Computed values

reduced-density amorphous InGaZnO4 (ρ = 5.53 g cm⁻³), Ga atom (with a share of the trapped electrons; neighbours O at 1.87, 1.87 and 1.93 Å; nearest metal In at 2.59 Å; 1.82 Å from the defect) at an O vacancy (charge 0; the missing O was bonded to 3 In and 1 Ga; nearest metals In at 1.5 Å, Ga at 1.8 Å, In at 2.6 Å, In at 2.7 Å and Ga at 3.2 Å) by HSE06 on r²SCAN geometries (remark: such values missed their lab check; a learned potential made the glass; includes a lasting rearrangement of the glass) → C_Q(⁷¹Ga) -22.4 MHz, ηQ 0.61